DFT results

1. anatase TiO2 (space group I41/amd), Co on Ti's site, charge -1, spin 2, about Cs symmetry, nucleus: O with 2 Ti at 1.87 to 1.88 Å and 1 Co at 2.09 Å, 2.09 Å from the atom with the most spin: r2SCAN on HSE06 geometries (remark: in a test radical the isotropic part was over 25% off the all-electron value) isotropic hyperfine parameter a for ¹⁷O -13.0 MHz, ¹⁷O dipolar hyperfine coupling T (A∥ = a_iso + 2T) -4.00 MHz
2. borosilicate glass with four B to 15 Si (modelled as Si30B8O72), one N2 molecule, at one cell's lowest site, centred 3.21 Å from the nearest atom of the undisturbed glass, closest contact N to B 3.11 Å: PBE0-D3(BJ) on r2SCAN+rVV10 geometries (remark: not checked against measurements; the glass is a bond-switching model) binding energy of the dissolved species in the host (free gas as zero, negative if bound) -0.32 eV
3. a free-standing (111) film of 6 cation layers cut from polar orthorhombic (Pca21) HfO2, polar axis c, 1×2 cell, with 2 × (OH⁻ added on the positive face and H⁺ added on the negative face), doped with 2 La for Hf and 1 O vacancy per 90 Å² cell, dopants in the outermost cation layer at the polarization's negative face: PBEsol on r2SCAN+rVV10 geometries (remark: not checked against measurements; includes a lasting rearrangement of the host; sensitive to the arrangement of H) dopant-induced shift in the vacuum-level step ΔE_vac (P+ surface minus P− surface) 0.57 eV
4. H on Al3Ta(110), Al-terminated and precovered with 21.5 H adatoms/nm², cell cross-section 1.4 nm^2: RPBE//rev-vdW-DF2 (remark: the same calculation in rev-vdW-DF2 missed its lab check on clean surfaces; the layer rearranges into a higher form than its reference, and a lower one may exist; the layer is metastable) formation energy referenced to gas-phase H2 0.41 eV, adsorption energy relative to that on the clean surface (positive = destabilized) 0.27 eV